Computed values

Compound	Space group	Case	Theory	Remark	Result
(110) Ti2NbPd surface	P4/mmm, No. 123	11.2 Å film	PBEsol	-	WF 4.26 eV
Ga3AlP3As	Pmm2	(100) surface, 9.7 Å film	HSE06	-	CBM depth below vacuum 4.26 eV
La3Y2ScTe6	C2/m	-	vdW-DF3-opt2	-	average DOS within approximately ±0.4 eV of the Fermi level 0.670 states/eV per atom
LaGe3	R-3m, No. 166	Si-for-Ge substitution (12-fold site), 11.1% Si	LDA (VWN)	-	average DOS within approximately ±0.4 eV of the Fermi level 0.443 states/eV per atom
In3GaSb4	Cm	Se substituting for Sb (site 6 of 8), 1 in 24	r2SCAN	-	lattice parameter a 7.912 Å; cell length b 4.564 Å; lattice parameter c 29.88 Å; average nearest-neighbor distance at the 4-coordinate dopant site 2.740 Å; relative change in mean atomic volume -0.258 %
(110) PbS2 surface	Pa-3, No. 205	9.7 Å film	r2SCAN	-	surface energy σ 0.29 J/m^2
(100) TiVO4 surface	I41md, No. 109	9.7 Å film	LDA+U	doubtful: it includes the strain energy of another functional's geometry	surface energy σ 0.91 J/m^2
TaW3Mo2N6	Cm, No. 8	neutral Mo monovacancy (site 1 of 2), 36-atom cell	PBEsol	-	average DOS within approximately ±0.4 eV of the Fermi level 0.376 states/eV per atom
KPO2F2	Pnma, No. 62	-	r2SCAN+D3(BJ)	doubtful: it relaxed to a cell whose proportions differ from the given one's by over 8%	calculated maximum gap around the Fermi energy 6.331 eV; calculated energy gap between occupied and unoccupied states 6.331 eV
(001) Au5Cu2 surface	C2/c, No. 15	7.3 Å film	PET-OMAD-S (machine-learned potential)	doubtful: the cells may differ in a second way, such as a distortion that only some of them made, so their differences needn't come from the stated change	surface energy σ 1.19 J/m^2
ordered Mg0.4Cd0.6S0.6Te0.4	Cm, No. 8	Sb-for-S substitution (site 2 of 3), 1 in 9	r2SCAN	-	lattice parameter a 7.460 Å; cell length b 4.308 Å; lattice parameter c 18.06 Å; average nearest-neighbor distance at the 4-coordinate dopant site 2.736 Å; relative change in mean atomic volume 1.868 %
L12 VRh3	-	-	r2SCAN+D3(BJ)	-	average DOS within approximately ±0.2 eV of the Fermi level 0.553 states/eV per atom; average Fermi velocity 5.120 10⁵ m/s
Ru6GeSi5	Pmmm	neutral Si vacancy (site 1 of 3), 24-atom cell	PBEsol	-	average DOS within approximately ±0.4 eV of the Fermi level 0.382 states/eV per atom
SrPd2GaSn	P4/nmm, No. 129	neutral Pd monovacancy (4-fold site), 30-atom cell, from the pure elements	MS0	doubtful: it includes the strain energy of another functional's geometry	ΔEf 1.29 eV
(001) TiTaSn surface	I4/mmm, No. 139	7.3 Å film	r2SCAN	-	surface energy σ 0.92 J/m^2
(111) vacancy-ordered double perovskite Cs2SnBr6 surface	-	18.7 Å film	PBE0@PBE	-	ionisation energy 7.50 eV
HgTeCl	-	neutral Cl monovacancy in a sheet, 36-atom cell	r2SCAN	doubtful	WF 4.32 eV
(100) Zr2FeSi2 surface	P4/mbm, No. 127	9.2 Å film	BEEF-vdW	-	average DOS within approximately ±0.2 eV of the Fermi level 0.728 states/eV per atom
Lu4Hf3O12	P-1	(001) surface, 12.4 Å film	HSE06	-	average distance from each atom to its closest neighbor 2.047 Å; extent of the slab's atomic coordinates along the surface normal 11.61 Å; minimum interatomic distance 1.953 Å
CsMg4As3	P4/mmm, No. 123	neutral As monovacancy (8-fold site), 32-atom cell, from the pure elements	vdW-DF-cx	doubtful	ΔEf 3.83 eV
V5Al2C3	R-3m	neutral C interstitial, 40-atom cell, from the pure elements	r2SCAN	-	ΔEf 1.88 eV
alpha-GeS	-	Bi-for-Ge substitution, 1 in 16	HSE06	doubtful: it includes the strain energy of another functional's geometry	ΔE_sub 1.06 eV
KMg3ZnBi3	R3m	-	r2SCAN	doubtful: the cell and its end members may not have kept one structure	excess enthalpy over a mechanical mixture of R-3m KMg4Bi3 and R-3m KZn4Bi3 11.34 meV atom⁻¹
AgZn2GaS4	-	film with its surfaces parallel to the (100) planes, about 11 Å thick ({110} on the underlying tetragonal axes), with Te for the outermost S	PBEsol	-	CBM depth below vacuum 4.33 eV
ZnMoO4	C2/m, No. 12	Cl-for-O substitution (site 3 of 5), 1 in 16	HSE06	-	ΔE_sub 2.18 eV
Au9CuIn2	P4/mmm, No. 123	neutral Au self-interstitial, 24-atom cell, from the pure elements	HSE06	doubtful: it includes the strain energy of another functional's geometry	ΔEf 2.47 eV
(10-10) Sc4CoPd2Zn surface	R-3m, No. 166	4.0 Å film	PBEsol	-	WF 3.19 eV
Te2BiAsCl2	Cm	-	rVV10	-	enthalpy of formation -0.56 eV per atom
Pd8Cd3Ga	P1, No. 1	-	PET-OMat-S (machine-learned potential)	-	mean atomic volume 16.4 Å^3/atom
Al2B2N3As	Cm	(010) surface, 4.0 Å film	r2SCAN	doubtful: a label or description may not fit the structure that was computed	ionisation energy 4.53 eV
D019 WIr3	P63/mmc, No. 194	-	r2SCAN	doubtful	average DOS within approximately ±0.2 eV of the Fermi level 0.498 states/eV per atom
BaTa3NbO6	Pmmm, No. 47	-	TM	-	calculated bandgap 0.00 eV